Calculated properties

According to transition-state theory on r²SCAN+rVV10, MoO2Cl2 adsorbed on a full inhibitor layer of ethanol (bound by EtOH → C2H5O* + ½ H2; 4.7 per nm²) on Cu (111), bare (1.48 nm² periodic slab model) (remark: not checked against measurements; the inhibitors move aside, over an unknown barrier; with estimated vibrations) has a Arrhenius activation energy of molecular desorption (400 °C) of 1.96 eV, a log10 of the prefactor of molecular desorption in s⁻¹ (400 °C) of 17.4, a log10 of the rate constant of molecular desorption in s⁻¹ (250 °C) of -1.5, a log10 of the rate constant of molecular desorption in s⁻¹ (400 °C) of 2.8 and a log10 of the rate constant of molecular desorption in s⁻¹ (550 °C) of 5.4. At the transition-state theory on r²SCAN+rVV10 level, tetrakis(tert-butoxo)hafnium adsorbed on a full inhibitor layer of pyridine (bound by pyridine → C5H4N* + ½ H2; 4.7 per nm²) on W (110), bare (1.48 nm² periodic slab model) (remark: not checked against measurements; with estimated vibrations) shows a Arrhenius activation energy of molecular desorption (250 °C) of 0.83 eV, a log10 of the prefactor of molecular desorption in s⁻¹ (250 °C) of 20.8, a log10 of the rate constant of molecular desorption in s⁻¹ (150 °C) of 10.9 and a log10 of the rate constant of molecular desorption in s⁻¹ (250 °C) of 12.9. At the transition-state theory on rev-vdW-DF2//r²SCAN+rVV10 level, BCl3 adsorbed on amorphous HfO2 with 6.7 OH per 100 Å² of surface (1.19 nm² periodic slab model) (remark: not checked against measurements; includes a surface proton's move; one patch of a glass that a learned potential made) shows a Arrhenius activation energy of molecular desorption (250 °C) of 1.91 eV, a log10 of the rate constant of molecular desorption in s⁻¹ (150 °C) of -5.4, a log10 of the rate constant of molecular desorption in s⁻¹ (250 °C) of -1.0, a log10 of the rate constant of molecular desorption in s⁻¹ (350 °C) of 1.9 and a log10 of the rate constant of molecular desorption in s⁻¹ (450 °C) of 4.0. According to transition-state theory on optB88-vdW//r²SCAN+rVV10, aniline adsorbed on amorphous Al2O3 with 7.2 OH per nm² (1.11 nm² cell) (remark: not checked against measurements; one patch of a glass that a learned potential made; the slab has a lower form) has a Arrhenius activation energy of molecular desorption (250 °C) of 1.39 eV, a log10 of the rate constant of molecular desorption in s⁻¹ (150 °C) of 1.5, a log10 of the rate constant of molecular desorption in s⁻¹ (250 °C) of 4.7, a log10 of the rate constant of molecular desorption in s⁻¹ (350 °C) of 6.8 and a log10 of the rate constant of molecular desorption in s⁻¹ (450 °C) of 8.3. At the transition-state theory on HSE06-D3(BJ)//r²SCAN+rVV10 level, SiCl4 adsorbed on amorphous SiO2 with 4.1 OH per 100 Å² of surface (1.45 nm² periodic slab model) (remark: not checked against measurements; one patch of a glass that a learned potential made; the reference surface relaxed to a lower form; the slab has a lower form) shows a Arrhenius activation energy of molecular desorption (250 °C) of 0.64 eV, a log10 of the rate constant of molecular desorption in s⁻¹ (150 °C) of 8.1, a log10 of the rate constant of molecular desorption in s⁻¹ (250 °C) of 9.6, a log10 of the rate constant of molecular desorption in s⁻¹ (350 °C) of 10.6 and a log10 of the rate constant of molecular desorption in s⁻¹ (450 °C) of 11.2. At the transition-state theory on rev-vdW-DF2//r²SCAN+rVV10 level, butyltrihydroxysilane adsorbed on Ru (0001), bare (1.01 nm² periodic slab model) (remark: this method missed its lab check on desorption) shows a Arrhenius activation energy of molecular desorption (250 °C) of 1.27 eV, a log10 of the rate constant of molecular desorption in s⁻¹ (150 °C) of 4.0, a log10 of the rate constant of molecular desorption in s⁻¹ (250 °C) of 6.9, a log10 of the rate constant of molecular desorption in s⁻¹ (350 °C) of 8.8 and a log10 of the rate constant of molecular desorption in s⁻¹ (450 °C) of 10.2. At the transition-state theory on rev-vdW-DF2//r²SCAN+rVV10 level, RuO4 adsorbed on a full inhibitor layer of methanesulfonic acid (bound by MeSO3H + NH2* → CH3SO3* + NH3; 3.4 per nm²) on a-Si3N4 slab terminated by NH2 (4.3 nm⁻²) and NH (4.3 nm⁻²) (1.16 nm² periodic slab model) (remark: not checked against measurements; one patch of a glass that a learned potential made; the slab has a lower form; with estimated vibrations) shows a Arrhenius activation energy of molecular desorption (250 °C) of 0.32 eV, a log10 of the rate constant of molecular desorption in s⁻¹ (150 °C) of 11.6, a log10 of the rate constant of molecular desorption in s⁻¹ (250 °C) of 12.4 and a log10 of the rate constant of molecular desorption in s⁻¹ (350 °C) of 12.8. At the transition-state theory on r²SCAN+rVV10 level, tricarbonyl(trimethylenemethane)ruthenium adsorbed on a full inhibitor layer of bis(dimethylamino)dimethylsilane (bound by SiMe2(NMe2)2 → SiC4H12N* + C2H6N*; 1.1 per nm²) on bare TiN(100) surface (1.78 nm² periodic slab model) (remark: not checked against measurements; its electronic state is in doubt; with estimated vibrations) shows a Arrhenius activation energy of molecular desorption (250 °C) of 0.75 eV, a log10 of the prefactor of molecular desorption in s⁻¹ (250 °C) of 17.5, a log10 of the rate constant of molecular desorption in s⁻¹ (150 °C) of 8.6, a log10 of the rate constant of molecular desorption in s⁻¹ (250 °C) of 10.3 and a log10 of the rate constant of molecular desorption in s⁻¹ (350 °C) of 11.4. According to transition-state theory on HSE06-D3(BJ)//r²SCAN+rVV10, bis(ethylcyclopentadienyl)ruthenium adsorbed on amorphous Ta2O5 with 4.7 OH per 100 Å² of surface (1.27 nm² periodic slab model) (remark: not checked against measurements; one patch of a glass that a learned potential made; the slab has a lower form) has a Arrhenius activation energy of molecular desorption (250 °C) of 1.51 eV, a log10 of the rate constant of molecular desorption in s⁻¹ (150 °C) of -0.2, a log10 of the rate constant of molecular desorption in s⁻¹ (250 °C) of 3.2, a log10 of the rate constant of molecular desorption in s⁻¹ (350 °C) of 5.5 and a log10 of the rate constant of molecular desorption in s⁻¹ (450 °C) of 7.2. At the transition-state theory on r²SCAN+rVV10 level, Mo(CO)6 adsorbed on a full inhibitor layer of ethanol (bound by EtOH → C2H5O* + ½ H2; 5.9 per nm²), less one molecule per cell, on Mo (110), bare (1.54 nm² periodic slab model) (remark: not checked against measurements; the adsorbed molecule has taken so much charge that it has all but reacted; the inhibitors move aside, over an unknown barrier; the reference layer relaxed to a lower form; with estimated vibrations) shows a Arrhenius activation energy of molecular desorption (250 °C) of 3.79 eV, a log10 of the prefactor of molecular desorption in s⁻¹ (250 °C) of 20.5, a log10 of the rate constant of molecular desorption in s⁻¹ (150 °C) of -24.6, a log10 of the rate constant of molecular desorption in s⁻¹ (250 °C) of -16.0 and a log10 of the rate constant of molecular desorption in s⁻¹ (350 °C) of -10.1.